First-principles data

CoC4N6 (space group Pnnm)
functional: r²SCAN
3d-projected electron count per Co site in the occupied bands: 7.2
occupied Co 3d band center relative to the valence band maximum: -2.01 eV
2p-projected electron count per C site in the occupied bands: 1.9
occupied C 2p band center relative to the valence band maximum: -4.99 eV
2p-projected electron count per N site in the occupied bands: 3.6
occupied N 2p band center relative to the valence band maximum: -4.48 eV